DFT results

TaTe4 (C2/c), Mn substituting for Ta, 1 in 6 by MS-PBEl (remark: doubtful: it includes the strain energy of another functional's geometry) -> substitution energy E<sub>sub</sub> 1.05 eV
monoclinic Cs<sub>4</sub>RuO<sub>4</sub> (C2/m) by DFT (PBEsol) (remark: doubtful: the gap is so narrow that the bands may be inverted) -> m<sub>e</sub>* 3.01 m₀
HfSiC2 (P-4m2), P substituting for Si, 1 in 8 by DFT (PBEsol) -> calculated gap between the highest occupied and lowest unoccupied levels 0.000 eV
trigonal Ba<sub>3</sub>SeTe<sub>2</sub> (P-3m1) by rev-vdW-DF2 -> hole conductivity effective mass (directional harmonic mean) 0.332 m₀
ZrIrAs (P31m) by HISS -> DOS near E<sub>F</sub> (about ±0.4 eV) 0.421 states/eV per atom
Zr4ZnN3 (P63/mmc), neutral Zn interstitial, 48-atom cell by HSE06 hybrid DFT -> DOS near E<sub>F</sub> (about ±0.4 eV) 0.242 states/eV per atom
trigonal CoPdCuSn (11-20) surface (P3m1), film thickness 7.8 Å by r2SCAN meta-GGA -> work function Φ 4.51 eV
In3GaTe2Se2 (Pm), neutral In vacancy (next to 1 Ga, 1 Se and 2 Te), 32-atom cell by r2SCAN+D3(BJ) -> average outward relaxation of the first-neighbor shell around the defect -0.420 Å, maximum atomic displacement in the host lattice 1.728 Å
orthorhombic Hg<sub>3</sub>STe<sub>2</sub> (010) surface (Cmc2<sub>1</sub>), film thickness 7.7 Å by r2SCAN meta-GGA -> mean nearest-neighbour distance 2.604 Å, slab thickness d between the centres of the outermost atoms 5.722 Å, minimum distance between any two atoms 2.444 Å
BeAg₂SnS₄ (I4̄, #82), (100) surface, t_film = 5.6 Å by HSE06 hybrid DFT -> calculated lowest direct bandgap 2.970 eV
trigonal Ta<sub>2</sub>W (11-20) surface (P-3m1), film thickness 9.1 Å by r2SCAN+SOC -> work function Φ 4.79 eV
cubic LiNbFeSn (110) surface (F-43m), film thickness 4.3 Å by r2SCAN+rVV10 (remark: doubtful: it includes the strain energy of another functional's geometry) -> γ<sub>surf</sub> 1.56 J/m2